Simulation summary

compound; system; method; remark; result
ferroelectric t-BaTiO₃(001) (P4mm) between (001)-oriented gold plates with no voltage across them; 17 cation planes thick, ending in TiO2, fcc Au strained to fit the film, abrupt single-domain model; PBEsol on r2SCAN+rVV10 geometries; "the same calculation in r2SCAN+rVV10 missed its lab check; sensitive to the k-mesh; carriers spilled into the film in r2SCAN+rVV10, so barriers and fields reflect a pinned band edge, not the interface; includes any change in the interface's bonding"; change in the electron barrier on polarization switching (pointing away from the electrode minus toward it) 0.15 eV
slab of Pca2_1 Hf₀.₅Zr₀.₅O₂(001) in contact on both sides with the Si face of short-circuited WSi₂(001) electrodes; 8 cation planes thick, ordered alloy, tetragonal WSi2 strained to fit the film, abrupt single-domain model, polarization counted from cubic fluorite; PBEsol on r2SCAN+rVV10 geometries; "the same calculation in r2SCAN+rVV10 missed its lab check; includes any change in the interface's bonding"; change in the electron barrier on polarization switching (pointing away from the electrode minus toward it) -0.55 eV
short-circuited TiN(111)/wz-Al₀.₆₇Sc₀.₃₃N(0001)/TiN(111) heterostructure with each electrode terminated by its Ti plane; idealized single-domain stack with sharp interfaces, film of 12 cation planes with minority cations ordered in zigzag chains, its in-plane lattice imposed on TiN (NaCl prototype); PBEsol with a finer k-mesh on r2SCAN+rVV10 geometries; "the same calculation in r2SCAN+rVV10 missed its lab check; the electrode is strained by up to 5.6%; includes any change in the interface's bonding"; change in the electron barrier on polarization switching (pointing away from the electrode minus toward it) -0.97 eV
a shorted capacitor of polar (Pca21) Hf0.5Zr0.5O2 (001) between NbN(110) electrodes; 8 cation planes thick, ordered alloy, rock-salt NbN strained to fit the film, abrupt single-domain model, polarization counted from cubic fluorite; r2SCAN+rVV10; "this method missed its lab check; includes any change in the interface's bonding"; "change in the electron barrier on polarization switching (pointing away from the electrode minus toward it) 1.35 eV; change in the electron barrier on polarization switching (pointing away from the electrode minus toward it, scaled to a thick film) 2.22 eV; effective screening length 0.180 Å"
short-circuited metal-ferroelectric-metal capacitor with (001)-oriented Pca21 Hf₀.₅Zr₀.₅O₂ and RhAl(110) electrodes; single-domain ordered-alloy film of 8 cation layers, abrupt interfaces, CsCl-type RhAl coherently strained to the film, cubic fluorite as the polarization reference; r2SCAN+rVV10; "this method missed its lab check; includes any change in the interface's bonding"; "change in the electron barrier on polarization switching (pointing away from the electrode minus toward it) -0.42 eV; change in the electron barrier on polarization switching (pointing away from the electrode minus toward it, scaled to a thick film) -0.37 eV; effective screening length -0.030 Å"
ferroelectric t-PbTiO₃(001) (P4mm) between (001)-oriented platinum plates with no voltage across them; 17 cation planes thick, ending in TiO2, fcc Pt strained to fit the film, abrupt single-domain model, with Sn in place of all the outermost cations at its top interface, at the top electrode; LDA on r2SCAN+rVV10 geometries; "the same calculation in r2SCAN+rVV10 missed its lab check; carriers spilled into the film in r2SCAN+rVV10, so barriers and fields reflect a pinned band edge, not the interface; includes any change in the interface's bonding"; change in the electron barrier on polarization switching (pointing away from the electrode minus toward it) -1.46 eV
Al(111)/w-Al₀.₆₇Sc₀.₃₃N(0001)/Al(111) capacitor in short circuit; 8 cation planes thick, ordered alloy with zigzag chains of the rarer cation, fcc Al strained to fit the film, abrupt single-domain model, with 1/3 N added for each outermost cation at its top interface, at the top electrode; PBEsol with a finer k-mesh on r2SCAN+rVV10 geometries; "the same calculation in r2SCAN+rVV10 missed its lab check; an electrode reconstructed; includes any change in the interface's bonding"; change in the electron barrier on polarization switching (pointing away from the electrode minus toward it) -0.03 eV
(001)-oriented polar orthorhombic Hf₀.₅Zr₀.₅O₂ (space group Pca2_1) between short-circuited (110)-oriented tungsten electrodes; 8 cation planes thick, ordered alloy, bcc W strained to fit the film, abrupt single-domain model, polarization counted from cubic fluorite, with 1/2 O removed and 1/2 N added for each outermost cation at its top interface, at the bottom electrode; TASK on r2SCAN+rVV10 geometries; "the same calculation in r2SCAN+rVV10 missed its lab check; includes any change in the interface's bonding"; change in the electron barrier on polarization switching (pointing away from the electrode minus toward it) -0.45 eV
a shorted capacitor of wurtzite AlN (0001) between Ti(0001) electrodes; 8 cation planes thick, hcp Ti strained to fit the film, single domain; r2SCAN+rVV10; "this method missed its lab check; the electrode is strained by up to 5.9%; an interface reacted; includes any change in the interface's bonding"; "change in the electron barrier on polarization switching (pointing away from the electrode minus toward it) -1.11 eV; change in the electron barrier on polarization switching (pointing away from the electrode minus toward it, scaled to a thick film) -1.07 eV; effective screening length -0.035 Å"
(111)-oriented polar orthorhombic Hf₀.₅Zr₀.₅O₂ (space group Pca2_1) between short-circuited (0001)-oriented ruthenium electrodes; 6 cation planes thick, ordered alloy, hcp Ru strained to fit the film, abrupt single-domain model, polarization counted from cubic fluorite, with 1/2 O removed for each outermost cation at its top interface, at the bottom electrode; PBEsol with a finer k-mesh on r2SCAN+rVV10 geometries; "the same calculation in r2SCAN+rVV10 missed its lab check; includes any change in the interface's bonding"; change in the electron barrier on polarization switching (pointing away from the electrode minus toward it) -0.23 eV
a shorted capacitor of polar (Pca21) ZrO2 (111) between W-ended WN(0001) electrodes; 6 cation planes thick, NiAs-type WN strained to fit the film, abrupt single-domain model, polarization counted from cubic fluorite; spin-polarized r2SCAN+rVV10 on geometries relaxed without spin; "the same calculation in r2SCAN+rVV10 missed its lab check; includes any change in the interface's bonding"; change in the electron barrier on polarization switching (pointing away from the electrode minus toward it) -0.57 eV
(001)-oriented polar orthorhombic Hf₀.₅Zr₀.₅O₂ (space group Pca2_1) between short-circuited (111)-oriented gold electrodes; thickness = 8 cation planes, ordered alloy configuration, misfit strain applied to the fcc Au electrodes, abrupt interfaces and a single domain assumed, polarization w.r.t. nonpolar cubic fluorite; PBEsol with a finer k-mesh on r2SCAN+rVV10 geometries; "the same calculation in r2SCAN+rVV10 missed its lab check; an electrode reconstructed; includes any change in the interface's bonding"; change in the electron barrier on polarization switching (pointing away from the electrode minus toward it) 0.05 eV
Cr(111)/w-Al₀.₇₅Sc₀.₂₅N(0001)/Cr(111) capacitor in short circuit; 8-cation-layer monodomain film, minority cations ordered in zigzag chains, sharp interfaces, bcc Cr electrodes strained to the film lattice; r2SCAN+rVV10; "this method missed its lab check; the electrode is strained by up to 7.1%; an electrode reconstructed; sensitive to spin; includes any change in the interface's bonding"; "change in the electron barrier on polarization switching (pointing away from the electrode minus toward it) -0.07 eV; change in the electron barrier on polarization switching (pointing away from the electrode minus toward it, scaled to a thick film) -0.07 eV; effective screening length -0.003 Å"
metal–ferroelectric–metal stack (P4mm KNbO₃ (001) film, IrAl (001) electrodes with Ir termination, short-circuited); 17 cation-containing layers, KO facing the electrodes, IrAl of CsCl type strained into registry with the film, atomically abrupt, monodomain; PBEsol on r2SCAN+rVV10 geometries; "the same calculation in r2SCAN+rVV10 missed its lab check; the electrode is strained by up to 6.1%; sensitive to the k-mesh; carriers spilled into the film in r2SCAN+rVV10, so barriers and fields reflect a pinned band edge, not the interface; includes any change in the interface's bonding"; change in the electron barrier on polarization switching (pointing away from the electrode minus toward it) 0.69 eV
MFM capacitor of tetragonal (P4mm) KNbO₃ (001) with its VN(001) top and bottom electrodes shorted; 17 cation planes thick, ending in NbO2, rock-salt VN strained to fit the film, abrupt single-domain model; RPBE on r2SCAN+rVV10 geometries; "the same calculation in r2SCAN+rVV10 missed its lab check; sensitive to the k-mesh; carriers spilled into the film in r2SCAN+rVV10, so barriers and fields reflect a pinned band edge, not the interface; includes any change in the interface's bonding"; change in the electron barrier on polarization switching (pointing away from the electrode minus toward it) 0.03 eV
Rh(111)/w-ZnO(0001)/Rh(111) capacitor in short circuit; single-domain film of 8 cation layers, abrupt interfaces, fcc-Rh coherently strained to the film; LDA on r2SCAN+rVV10 geometries; "the same calculation in r2SCAN+rVV10 missed its lab check; carriers spilled into the film in r2SCAN+rVV10, so barriers and fields reflect a pinned band edge, not the interface; includes any change in the interface's bonding"; change in the electron barrier on polarization switching (pointing away from the electrode minus toward it) -0.65 eV
slab of Pca2_1 HfO₂(001) in contact on both sides with the Si face of short-circuited MoSi₂(001) electrodes; 8 cation planes thick, tetragonal MoSi2 strained to fit the film, abrupt single-domain model, polarization counted from cubic fluorite; PBEsol on r2SCAN+rVV10 geometries; "the same calculation in r2SCAN+rVV10 missed its lab check; includes any change in the interface's bonding"; change in the electron barrier on polarization switching (pointing away from the electrode minus toward it) -0.63 eV
metal–ferroelectric–metal stack (P4mm PbTiO₃ (001) film, NiAl (001) electrodes with Ni termination, short-circuited); 17 cation-containing layers, PbO facing the electrodes, NiAl of CsCl type strained into registry with the film, atomically abrupt, monodomain; RPBE on r2SCAN+rVV10 geometries; "the same calculation in r2SCAN+rVV10 missed its lab check; includes any change in the interface's bonding"; change in the electron barrier on polarization switching (pointing away from the electrode minus toward it) 0.65 eV
ferroelectric Pca2_1 Hf₀.₅Zr₀.₅O₂(001) film sandwiched between Ti-terminated TiN(111) electrodes under short-circuit conditions; 8 cation planes thick, ordered alloy, at -2% biaxial strain, rock-salt TiN strained to fit the film, abrupt single-domain model, polarization counted from cubic fluorite; LDA on r2SCAN+rVV10 geometries; "the same calculation in r2SCAN+rVV10 missed its lab check; includes any change in the interface's bonding"; change in the electron barrier on polarization switching (pointing away from the electrode minus toward it) 0.32 eV
a shorted capacitor of wurtzite Al0.75Sc0.25N (0001) between Ni(111) electrodes; 8 cation planes thick, ordered alloy with zigzag chains of the rarer cation, fcc Ni strained to fit the film, abrupt single-domain model; LDA on r2SCAN+rVV10 geometries; "the same calculation in r2SCAN+rVV10 missed its lab check; includes any change in the interface's bonding"; change in the electron barrier on polarization switching (pointing away from the electrode minus toward it) -0.26 eV
Rh(110)/w-Al₀.₆₇Sc₀.₃₃N(0001)/Rh(110) capacitor in short circuit; single-domain ordered-alloy slab with 8 cation planes, minority cations forming zigzag chains, fcc rhodium strained to fit the slab, atomically abrupt interfaces; PBEsol on r2SCAN+rVV10 geometries; "the same calculation in r2SCAN+rVV10 missed its lab check; the electrode is strained by up to 5.0%; includes any change in the interface's bonding"; change in the electron barrier on polarization switching (pointing away from the electrode minus toward it) 0.83 eV
Pt(111)/w-Ga₀.₆₇Sc₀.₃₃N(0001)/Pt(111) capacitor in short circuit; single-domain ordered-alloy slab with 8 cation planes, minority cations forming zigzag chains, fcc platinum strained to fit the slab, atomically abrupt interfaces; LDA on r2SCAN+rVV10 geometries; "the same calculation in r2SCAN+rVV10 missed its lab check; includes any change in the interface's bonding"; change in the electron barrier on polarization switching (pointing away from the electrode minus toward it) -0.24 eV
Ta(111)/w-AlN(0001)/Ta(111) capacitor in short circuit; MFM stack with abrupt interfaces, single-domain FE of 8 cation layers, BCC tantalum strained to the FE lattice; LDA on r2SCAN+rVV10 geometries; "the same calculation in r2SCAN+rVV10 missed its lab check; an electrode reconstructed; includes any change in the interface's bonding"; change in the electron barrier on polarization switching (pointing away from the electrode minus toward it) -0.03 eV
metal–ferroelectric–metal stack (P4mm BaTiO₃ (001) film, IrAl (001) electrodes with Ir termination, short-circuited); 17 cation-containing layers, BaO facing the electrodes, IrAl of CsCl type strained into registry with the film, atomically abrupt, monodomain; spin-polarized r2SCAN+rVV10 on geometries relaxed without spin; "the same calculation in r2SCAN+rVV10 missed its lab check; the electrode is strained by up to 6.2%; carriers spilled into the film in r2SCAN+rVV10, so barriers and fields reflect a pinned band edge, not the interface; includes any change in the interface's bonding"; change in the electron barrier on polarization switching (pointing away from the electrode minus toward it) -0.99 eV
slab of Pca2_1 ZrO₂(001) in contact on both sides with the Co face of short-circuited CoSi₂(001) electrodes; thickness = 8 cation planes, misfit strain applied to the fluorite-type CoSi₂ electrodes, abrupt interfaces and a single domain assumed, polarization w.r.t. nonpolar cubic fluorite; r2SCAN+rVV10; "this method missed its lab check; includes any change in the interface's bonding"; "change in the electron barrier on polarization switching (pointing away from the electrode minus toward it) -1.12 eV; change in the electron barrier on polarization switching (pointing away from the electrode minus toward it, scaled to a thick film) -0.83 eV; effective screening length -0.068 Å"
a shorted capacitor of wurtzite AlN (0001) between Zr-ended ZrB2(0001) electrodes; 8 cation planes thick, AlB2-type ZrB2 strained to fit the film, abrupt single-domain model; PBEsol with a finer k-mesh on r2SCAN+rVV10 geometries; "the same calculation in r2SCAN+rVV10 missed its lab check; includes any change in the interface's bonding"; change in the electron barrier on polarization switching (pointing away from the electrode minus toward it) -2.08 eV
a shorted capacitor of wurtzite Al0.67Sc0.33N (0001) between Ru(0001) electrodes; 8 cation planes thick, ordered alloy with zigzag chains of the rarer cation, hcp Ru strained to fit the film, abrupt single-domain model; RPBE on r2SCAN+rVV10 geometries; "the same calculation in r2SCAN+rVV10 missed its lab check; includes any change in the interface's bonding"; change in the electron barrier on polarization switching (pointing away from the electrode minus toward it) -0.29 eV
a shorted capacitor of wurtzite Al0.67Sc0.33N (0001) between N-ended VN(111) electrodes; 8 cation planes thick, ordered alloy with zigzag chains of the rarer cation, rock-salt VN strained to fit the film, abrupt single-domain model; PBEsol on r2SCAN+rVV10 geometries; "the same calculation in r2SCAN+rVV10 missed its lab check; an electrode reconstructed; sensitive to spin; includes any change in the interface's bonding"; change in the electron barrier on polarization switching (pointing away from the electrode minus toward it) 0.04 eV
short-circuited metal-ferroelectric-metal capacitor with (001)-oriented Pca21 HfO₂ and RhAl(110) electrodes; single-domain film of 8 cation layers, sharp interfaces, RhAl (CsCl structure) strained to the film lattice, P relative to cubic fluorite; TASK on r2SCAN+rVV10 geometries; "the same calculation in r2SCAN+rVV10 missed its lab check; includes any change in the interface's bonding"; change in the electron barrier on polarization switching (pointing away from the electrode minus toward it) -0.43 eV
(001)-oriented polar orthorhombic Hf₀.₅Zr₀.₅O₂ (space group Pca2_1) between short-circuited (110)-oriented molybdenum electrodes; 8 cation planes thick, ordered alloy, bcc Mo strained to fit the film, abrupt single-domain model, polarization counted from cubic fluorite, with 1/2 F added for each outermost cation at its top interface, at the top electrode; PBEsol with a finer k-mesh on r2SCAN+rVV10 geometries; "the same calculation in r2SCAN+rVV10 missed its lab check; includes any change in the interface's bonding"; change in the electron barrier on polarization switching (pointing away from the electrode minus toward it) -0.32 eV
ferroelectric Pca2_1 Hf₀.₅Zr₀.₅O₂(001) film sandwiched between Ta-terminated TaN(111) electrodes under short-circuit conditions; ordered alloy, 6 cation layers thick, TaN (NaCl structure) strained to the film's in-plane lattice, single-domain state, abrupt interfaces, polarization zero at cubic fluorite; PBEsol on r2SCAN+rVV10 geometries; "the same calculation in r2SCAN+rVV10 missed its lab check; the film is so thin that its interfaces distort its middle; an electrode reconstructed; includes any change in the interface's bonding"; change in the electron barrier on polarization switching (pointing away from the electrode minus toward it) -0.52 eV
short-circuited SrMoO₃(001)/wurtzite AlN(0001)/SrMoO₃(001) capacitor with SrO-terminated electrodes; 8 cation planes thick, cubic perovskite SrMoO3 strained to fit the film, single domain; r2SCAN+rVV10; "this method missed its lab check; an electrode reconstructed; an interface reacted; sensitive to spin; includes any change in the interface's bonding"; "change in the electron barrier on polarization switching (pointing away from the electrode minus toward it) 3.54 eV; change in the electron barrier on polarization switching (pointing away from the electrode minus toward it, scaled to a thick film) 4.17 eV; effective screening length 0.137 Å"